Simulation summary

At the vdW-DF2 level, Cu2HgPbS3Se (Cc, #9) (remark: doubtful: it includes the strain energy of another functional's geometry) shows an E − E(Cm ordering) of -3.125 meV per atom.
At the PBEsol level, Ta2WMoN4 (P3m1) shows a mean atomic volume of 10.3 Å³ per atom.
At the MS0 level, Ag5Al2 (I4/mmm, #139) (at p = 2.5 GPa) shows a DOS within ~0.2 eV of E_F of 0.222 states/eV per atom.
At the optB88-vdW level, Ta2AlC MAX phase (P63/mmc, #194) shows a mean atomic volume of 14.4 Å³ per atom.
At the SCAN+rVV10 level, MgCdZnSe3 (P63mc, #186) shows a formation energy per atom of -0.93 eV per atom.
According to PBEsol, YPt3 (Pm-3m, #221) (fixed YSn3 cell) has a calculated band gap of 0.00 eV.
According to MS-PBEl, MnCu4Hg5 (P4/mmm, #123) has a total magnetic moment per atom of 0.41 Bohr magnetons per atom.
At the r²SCAN level, actinium oxide (P-3m1, #164) shows an average electron effective mass of 0.33 m_0.
At the revTPSS level, NbRhAu (I4mm, #107) (remark: doubtful: it includes the strain energy of another functional's geometry) shows a formation energy per atom of -0.31 eV per atom.
According to vdW-DF2, Ti2V4Pd3 (Fmm2, #42) has a DOS within ~0.2 eV of E_F of 1.554 states/eV per atom.
According to HSE06, BaSr2CdTe4 (P2/m) has a calculated E_g^dir of 1.458 eV and a harmonic mean of the directional hole effective masses of 0.335 m_0.
According to LDA, Sc5GaN6 (C2/m, #12) has a calculated band gap of 0.34 eV.
At the LDA level, Cd2TeCl2 (P-3m1, #164) shows a lowest optical phonon frequency at Γ (imaginary shown as negative) of 70.45 cm^-1.
According to PET-OMat-S (machine-learned potential), NiAgPt5 (R3m, #160) has a formation energy per atom of 0.02 eV per atom.
According to r²SCAN, MgRh4Al3 (Cmmm) has a density of 7.961 g/cm^3 and a mean NN distance of 2.578 Å.
At the HSE06 level, MoPt (Pmma, #51) ((001) plane strained biaxially by +3%) shows a calculated band gap of 0.00 eV.